{"formula": "a regular In-O bond near the interface of Al2O3 on cation-terminated In0.5Ga0.5As(001)", "case": "0.5 Å into the amorphous Al2O3 from interface 1, the upper cation-terminated (001) face of In0.5Ga0.5As against Al2O3, total charge 0, reaction: among the atoms of In-O + HF, a step that breaks In-O and F-H and forms O-H", "xc": "r2SCAN", "remark": "one path at one site in one model; a more direct path may be much lower; not checked against measurements", "E_TS relative to neutral site + HF(g) [eV]": 0.51}
{"formula": "normal Ga-O bond in the near-interface region of Al2O3 on GaN(0001)", "case": "0.1 Å into the amorphous Al2O3 from interface 1, the Ga face, (0001), of GaN against Al2O3, total charge 0, reaction: among the atoms of Ga-O + HF, a step that breaks Ga-O, Al-F, O-H and Al-F and forms Ga-F, O-H, O-Al and O-Al", "xc": "RPBE", "remark": "one path at one site in one model; a more direct path may be much lower; not checked against measurements", "E_TS relative to neutral site + HF(g) [eV]": 1.78}
{"formula": "an O vacancy near the interface of nitrided SiO2 on the polar faces of 4H-SiC", "case": "2.3 Å into the amorphous SiO2 from interface 1, the Si face, (0001), of 4H-SiC against nitrided SiO2, total charge 0, reaction: among the atoms of Si-Si + HF, a step that breaks Si-Si and F-H and forms Si-H, Si-H and Si-F", "xc": "RPBE", "remark": "one path at one site in one model; a more direct path may be much lower; not checked against measurements", "E_TS relative to neutral site + HF(g) [eV]": 2.43}
{"formula": "V_O near the interface of HfO2/SiO2 on Si0.5Ge0.5(001) pseudomorphically strained to Si", "case": "0.3 Å into the Si0.5Ge0.5 from interface 1, the upper (001) face of Si0.5Ge0.5 against SiO2, total charge 0, reaction: Si-Si + HF → Si-F + H-Si", "xc": "HISS", "remark": "one path at one site in one model; an end point may not be fully relaxed; more than one step, with one saddle converged; not checked against measurements", "E_TS relative to neutral site + HF(g) [eV]": 1.75}
{"formula": "normal Ga-O bond in the near-interface region of SiO2 on the polar faces of GaN", "case": "0.0 Å into the GaN from interface 1, the Ga face, (0001), of GaN against SiO2, total charge 0, reaction: among the atoms of Ga-O + HF, a step that breaks Ga-O, Ga-F and O-H and forms Ga-F, Ga-O and O-H", "xc": "HISS", "remark": "one path at one site in one model; a more direct path may be much lower; not checked against measurements", "E_TS relative to neutral site + HF(g) [eV]": -0.45}